Computed values

Task: estimate the r²SCAN result for Rb2HgF4 in I4/mmm, no. 139.
Answer: electric field gradient (EFG) V_zz at mercury nuclei -10.4 ×10²¹ V/m² and EFG asymmetry parameter η at the Hg site 0.00